Calculated properties

## TaMo₃Se₂S₆ [Pmm2]
r²SCAN+rVV10 results
interband ε_2 at 3 eV: 14
interband ε_2 at 5 eV: 12

## Zr₂WAl₃ [R3̄m]
r2SCAN results
remark: metallic, and in good metals electrons carry most of the heat
Pugh's ratio B/G: 1.53
compressional wave velocity: 6.28 km/s
transverse speed of sound: 3.71 km/s
mean sound speed: 4.11 km/s
characteristic Debye temperature Θ: 468 K
minimum lattice thermal conductivity κ_min: 1.1 W/m·K

## Y9AlSi3S21 [R3]
r2SCAN results
energy offset between the first and second valence bands: 0.00 eV

## RbGd(SeO₄)₂ [C2/m]
r2SCAN results
V_zz at the Rb nucleus: -3.10 ×10²¹ V/m²
η of the EFG at Rb: 0.02
Rb quadrupolar coupling constant C_Q (absolute value): 10.0 MHz
max. NQR freq. (Rb): 5.00 MHz
V_zz at the Gd nucleus: -6.59 ×10²¹ V/m²
η of the EFG at Gd: 0.31

## EuPdPtAl2 [P4/nmm]
r2SCAN results
E_f: -1.00 eV/atom

## MgZr2Pt9 [P4/mmm]
r2SCAN results
mean Mg Bader volume: 5.0 Å³
mean Zr Bader volume: 11.3 Å³
mean Pt Bader volume: 18.1 Å³

## Ca2Gd2NiMnO8 [Cm]
r²SCAN+U results
energy above hull (E_hull): 44 meV/atom
density: 6.25 g cm⁻³

## Ra₂MgUO₆ [Fm3̄m]
r2SCAN results
mean Ra Bader volume: 25.1 Å³
mean Mg Bader volume: 5.0 Å³
mean U Bader volume: 13.6 Å³
mean O Bader volume: 14.1 Å³